Calculated properties

compound & symmetry & system & theory & remark & result \\
\hline
Zn$_{3}$BeTe$_{4}$ & I$\bar{4}$2m & carriers: both & a model fitted to full electron-phonon transport (PBEsol, on bands fitted to HSE06's, with spin-orbit coupling) & - & n-type PF_max (averaged over directions, model fitted to full electron-phonon matrix elements) 19 μW/(cm K²); peak directionally averaged thermoelectric power factor for holes, predicted by a model fit to full matrix elements 14 μW/(cm K²) \\
β-InSe & P6$_{3}$/mmc & - & a model fitted to full electron-phonon transport (PBEsol, on bands fitted to HSE06's) & - & n-type PF_max (averaged over directions, model fitted to full electron-phonon matrix elements) 8.6 μW/(cm K²) \\
spinel CdSc$_{2}$S$_{4}$ & - & - & a model fitted to full electron-phonon transport (PBEsol, on bands fitted to HSE06's) & - & n-type PF_max (averaged over directions, model fitted to full electron-phonon matrix elements) 3.4 μW/(cm K²) \\
BaHfN$_{2}$ & P4/nmm & - & a model fitted to full electron-phonon transport (PBEsol, on bands fitted to HSE06's) & - & n-type PF_max (averaged over directions, model fitted to full electron-phonon matrix elements) 6.3 μW/(cm K²) \\
In$_{2}$AlP$_{3}$ & I$\bar{4}$m2 & - & a model fitted to full electron-phonon transport (PBEsol, on bands fitted to HSE06's) & - & n-type PF_max (averaged over directions, model fitted to full electron-phonon matrix elements) 12 μW/(cm K²) \\
NaInCl$_{4}$ & P2/c & carriers: electrons & a model fitted to full electron-phonon transport (PBEsol, on bands fitted to HSE06's) & - & n-type PF_max (averaged over directions, model fitted to full electron-phonon matrix elements) 1.3 μW/(cm K²) \\
CsAsCl$_{4}$ & P2$_{1}$ & - & a model fitted to full electron-phonon transport (PBEsol, on bands fitted to HSE06's) & - & n-type PF_max (averaged over directions, model fitted to full electron-phonon matrix elements) 3.8 μW/(cm K²) \\
MgZnS2 & Pna21 & carriers: electrons & a model fitted to full electron-phonon transport (PBEsol, on bands fitted to HSE06's) & - & n-type PF_max (averaged over directions, model fitted to full electron-phonon matrix elements) 3.6 μW/(cm K²) \\
ordered Mg$_{0.75}$Zn$_{0.25}$O & Pm$\bar{3}$m & - & a model fitted to full electron-phonon transport (PBEsol, on bands fitted to HSE06's) & - & n-type PF_max (averaged over directions, model fitted to full electron-phonon matrix elements) 5.6 μW/(cm K²) \\
Ca$_{2}$PI & R$\bar{3}$m & - & a model fitted to full electron-phonon transport (PBEsol, on bands fitted to HSE06's) & not converged & n-type PF_max (averaged over directions, model fitted to full electron-phonon matrix elements) 9.0 μW/(cm K²) \\
SrBi$_{2}$O$_{6}$ & P$\bar{3}$1m & - & a model fitted to full electron-phonon transport (PBEsol, on bands fitted to HSE06's) & - & n-type PF_max (averaged over directions, model fitted to full electron-phonon matrix elements) 2.4 μW/(cm K²) \\
ZrGe$_{2}$O$_{6}$ & P$\bar{3}$1m & carriers: electrons & a model fitted to full electron-phonon transport (PBEsol, on bands fitted to HSE06's, with spin-orbit coupling) & - & n-type PF_max (averaged over directions, model fitted to full electron-phonon matrix elements) 33 μW/(cm K²) \\